Q: What does r2SCAN on r2SCAN+rVV10 geometries give for an N atom (in F4H3MoN2; bonded to H, N and Mo) of the adsorbed product of the step N-MoF5* + N2H4 → N-MoF4(NHNH2)* + HF (earlier: MoF6 binds at N-H and loses F as HF) on Si₃N₄(0001) (β phase, NH₂: 6.0 nm⁻², NH: 6.0 nm⁻²) (coverage 0.67 × 10¹⁴ cm⁻²) (remark: the product may have lower forms; less sure, as electrons probably drifted into a level that the hole pulls down)?
A: The Bader charge of N (with the core hole, counting its charge) is -0.90 e and the adsorbate's gain of Bader electrons with the core hole (which overstates the charge transfer) is 0.30.